{"formula": "Sn2As2Te5", "sg": "P-3m1", "case": "sulfur at the tellurium position (S_Te) (next to 3 As), 1 in 20", "xc": "r²SCAN+rVV10", "a-axis lattice constant [Å]": 4.238, "lattice constant c [Å]": 17.09, "mean dopant-site bond length (CN = 3) [Å]": 2.670, "volume change per atom [%]": -0.407}
{"formula": "Mg3Y2Au4", "sg": "P-3m1", "case": "(10-10) surface, 8.2 Å film", "xc": "PBEsol", "work function φ [eV]": 3.33}
{"formula": "W3Cr2N5", "sg": "P-6m2", "xc": "r²SCAN", "DOS within ~0.4 eV of EF [states/eV per atom]": 0.689}
{"formula": "Ir4YBiO12", "sg": "C2/m", "xc": "HSE06", "remark": "doubtful: the cell isn't fully relaxed", "volume [Å3/atom]": 12.6}